Calculated properties

[RPBE//r²SCAN+rVV10] adsorbate-free Si₀.₅Ge₀.₅(001)-(2×1), reaction SiH2Cl2(g) → SiHCl2* + H* (dissociative adsorption) at the two atoms of one dimer (bare Si and bare Si), in-plane supercell area 2.46 nm² (remark: not checked against measurements; one random arrangement of the alloy): E_ads before reaction (negative = bound) = 0.12 eV, reaction energy relative to the separated reactants = -1.56 eV
[HISS] H_i close to the Si(001)–Al₂O₃ boundary, 0.2 Å into the Si from interface 2, the lower (001) face of Si against Al2O3, bonded to 1 O at charge +1, bonded to 1 Si at charge -1 (remark: one site in one model; not converged with the cell's size; its depth differs with its charge; the same calculation in HSE06 missed its lab check): effective correlation energy U (negative for negative-U behavior), charge state 0 = -1.20 eV
[B3LYP-D4/C-PCM] second intermediate in the aqueous cleavage of the Si-Ge bond of SiH2(GeH3)-GeH3 (a cluster model of SiGe) by water, 3 further explicit waters, in pure water, associative path; at this point: with the bond broken and a new group on the center: Si–Ge(leaving group) distance = 4.123 angstrom, new Si–O bond length = 1.678 angstrom, angle between the newly formed bond and the leaving-group bond = 48 deg
[r²SCAN on r²SCAN+rVV10 geometries] α-cristobalite SiO₂(101) slab with single (Q3) silanols at a coverage of 4.9 nm⁻², N atom (in C4H14N3Zr; bonded to 2 C and Zr; one of 2 alike) of the adsorbed product of the step O-Zr(NMe2)3* + NH3 → O-Zr(NH2)(NMe2)2* + HNMe2 (earlier: Zr(NMe2)4 binds at O-H and loses NMe2 as HNMe2), surface coverage 0.61 nm⁻² (remark: the product may have lower forms): net Bader charge of the nitrogen atom in the ground state = -1.31 e, net Bader charge of the core-ionized nitrogen atom, core-hole charge included = -1.21 e, increase in the adsorbate's Bader electron population with the core hole (an overestimate of the charge transfer) = 0.12, spread of initial-state N 1s binding-energy shifts over like sites (maximum minus minimum) = 0.13 eV
[r²SCAN+rVV10] polar orthorhombic (Pca21) HfO2 with Al on 6.25% of the cation sites and compensating vacancies on 1.56% of the O sites, (111) film at 0% biaxial strain, one quasi-random Hf30Al2O63 cell (remark: not checked against measurements): one third of the trace of the static dielectric tensor at fixed strain = 23.0, static relative permittivity ε_r along the film normal at constant strain = 24.5, mean electronic dielectric constant = 4.63, κ along the long axis a (static, fixed strain) = 19.1, strain-clamped static dielectric constant ε_bb = 23.2, ε_33^S (static, polar axis c) = 26.7
[r²SCAN+rVV10] tetragonal P4mm BaTiO₃(001) ferroelectric capacitor with V(001) electrodes under short-circuit boundary conditions, abrupt interfaces, bcc V metal strained to match a single-domain, TiO₂-terminated film of 17 cation planes (remark: not checked against measurements; the electrode is strained by up to 5.9%; carriers spilled into the film in r2SCAN+rVV10, so barriers and fields reflect a pinned band edge, not the interface): polarisation along the film normal at mid-thickness as a proportion of its bulk value = 91 %
[r²SCAN] amorphous InGaZnO4, In atom (bonded to 6 O; 3.65 Å from the defect) at an O vacancy (charge 0; the missing O was bonded to 1 In, 2 Ga and 1 Zn; nearest metals Ga at 1.5 Å, Ga at 1.7 Å, Zn at 2.2 Å, In at 2.4 Å and Ga at 3.5 Å) (remark: such values missed their lab check, which had only other elements; a learned potential made the glass): indium-115 quadrupolar coupling C_Q = 166 MHz, electric-field-gradient (EFG) asymmetry η = 0.31
[r²SCAN+rVV10] Br2 adsorbed on bare Ir(111), coverage 0.98 per nm², reacted: split into 2 × Br (on Ir), 1 Br-Br bond opened: QTAIM net charge on the adsorbate's original atoms = -0.45 e, change in surface work function due to the adsorbate = -0.60 eV
[transition-state theory on rev-vdW-DF2//r²SCAN+rVV10] non-crystalline Al₂O₃ with 7.2 surface OH groups per square nanometer, reaction O-H* + BuCHCH2 → O-(BuCHCH2·H)* (BuCHCH2 = 1-hexene), 1.11 nm² supercell, gas pressure 10 Pa (remark: this method missed its lab check on sticking probabilities; one patch of a glass that a learned potential made; the product can fall back, so it assumes a further step that takes 1 s; the slab has a lower form): log10(net TOF / s⁻¹) at 150 °C, without competing reactions = -10.8, log10(net TOF / s⁻¹) at 250 °C, without competing reactions = -9.2, log10(net TOF / s⁻¹) at 350 °C, without competing reactions = -9.3, log10(net TOF / s⁻¹) at 450 °C, without competing reactions = -10.1
[r²SCAN + T-matrix] monoclinic gallium(III) oxide, iron interstitial, q = +1, spin state 2S = 3 (remark: not checked against measurements; the defect's scattering is probably a little low; a weak resonance can come from the cell's size; leaves out scattering by the defect's spin or reorientation; rough, as an atom is too loosely held to be harmonic): phonon frequency at the scattering resonance = 1.2 THz
[B3LYP-D4/C-PCM with no outer waters] [Ta(OH)₃(H₂O)₃]2+ cation in aqueous media, distorted octahedral structure, 2S + 1 = 1: highest harmonic vibrational frequency = 3826 cm-1
[detailed balance with unit sticking on rev-vdW-DF2] CH₃CH₂CH₂CH₃ adsorbed on tetragonal MoSi₂(110) with mixed Mo/Si termination (remark: this method missed its lab check on binding energies): lg(k_des/s⁻¹) at T = 200 °C = 10.5, lg(k_des/s⁻¹) at T = 300 °C = 11.5, lg(k_des/s⁻¹) at T = 400 °C = 12.1
[PBEsol ΔSCF on r²SCAN+rVV10 geometries] monoclinic HfO₂(-111) fluorinated to 18.3 F atoms/nm², C atom (bonded to 3 H and C; one of 2 alike) of intact adsorbed iPrOH, surface coverage 0.76 nm⁻² (remark: not checked against measurements; the surface is metastable, as it has a lower form; a bond of the surface opens): core-level C 1s binding-energy shift (relative to C bonded to 3 H and C in gaseous iPrOH) = 0.23 eV
[PBE0-D3(BJ)//ωB97X-D3(BJ)] gaseous SnCl2(OtBu), name: (tert-butoxo)dichlorotin (remark: not checked against measurements): IP_vert = 8.83 eV, electron affinity (vertical) = 2.79 eV, electron affinity E(optimized neutral) − E(optimized anion) = 3.63 eV, vertical detachment energy (VDE) of the anion = 4.22 eV
[HSE06-D3(BJ)//r²SCAN+rVV10 with a ωB97M-V cluster correction] Ge(001)-(2×1):H, reaction H* + H* → H2(g) (recombinative desorption) with one atom from each of two neighbouring top atoms that aren't dimerised (GeH-H and SnH-H), in-plane supercell area 2.56 nm² (remark: not checked against measurements): reaction energy ΔE_r to the isolated products = -0.18 eV, reaction energy with products still adsorbed = -0.24 eV, desorption energy E_des (gaseous product) = 0.06 eV
[LAK + Landauer transport] bcc-W(110)/C/bcc-W(110) with an interfacial C areal density of 7 nm⁻², bottom layer named first, in-plane close-packed directions parallel (remark: the same calculation in r2SCAN missed its lab check on sharp joins of pure metals; an idealized interface): specific resistance = 1.11 fΩ m², mean electron reflectivity = 43.6 %, ballistic Landauer conductance per unit area = 0.3926 ×10¹⁵ S/m²